Simulation summary

Crystal; Space group; Case; Functional; Calculated energy gap [eV]
C2H6Zn; P21/c; at 6 GPa; HSE12s; 5.10
Fe5Hg; Cmmm; -; hybrid DFT (HSE06); 0.00
C3IN; P21/m; at the lattice parameters of C3BrN; DSH; 5.06
C4H12CdI2N4Se4; Fdd2; -; DD-r²SCANH; 4.08